Computed values

crystal  symmetry  method  remark  alloy formation enthalpy from the Pm parent compounds MgGa2SnN4 and MgIn2SnN4 [meV/atom]
MgInGaSnN4  Pm  rSCAN  doubtful: it includes the strain energy of another functional's geometry  -0.990